DFT results

Q: What does r²SCAN+U give for the (10-10) face of hexagonal SrNiO3 (space group P63/mmc) (without spin polarization)?
A: The γ_surf is 0.73 J/m^2.

Task: estimate the r²SCAN+rVV10 result for Ag2CuPTe4 (space group I-4).
Answer: total magnetic moment per atom 0.00 μ_B/atom

Task: estimate the r²SCAN result for Ag8ScAl7O16 (space group P1).
Answer: modulus of rigidity 28 GPa and Young's modulus of elasticity 77 GPa

Task: estimate the r²SCAN result for Ni7Si3 (space group C2/m).
Answer: mean formation energy of a set of vacancies 0.93 eV

Q: What does r²SCAN+rVV10 give for NdAgGa3 (space group I4mm)?
A: The enthalpy of formation is -0.51 eV atom⁻¹.

Task: estimate the r²SCAN+rVV10 result for sulvanite-type Cu3VTe4.
Answer: modulus of rigidity 22 GPa and Young's modulus of elasticity 56 GPa

Task: estimate the r²SCAN+U result for VMoO2 (space group Pc).
Answer: volume 12.6 Å^3/atom

Q: What does r²SCAN give for HfZr3 (space group P6/mmm)?
A: The enthalpy of formation is -0.02 eV atom⁻¹.